zinc silicon diarsenide in R3m | DFT (r2SCAN) | density of states within about 0.4 eV of the Fermi level 0.125 states/eV per atom
MgAl3 in Cmmm | LAK (remark: doubtful) | density of states within about 0.4 eV of the Fermi level 0.318 states/eV per atom
HfZrCN in R3m, substitutional Mo on the Hf site (Mo_{Hf}), 1 in 7 | DFT (PBEsol) | density of states within about 0.4 eV of the Fermi level 0.231 states/eV per atom
MnGa4 in Im-3m, neutral Mn-site vacancy (V_{Mn}), 30-atom cell | SCAN | density of states within about 0.4 eV of the Fermi level 0.398 states/eV per atom | spin polarisation near the Fermi level 1.31 % | net spin moment of the cell 3.441 μB | largest spin moment on one atom 2.221 μB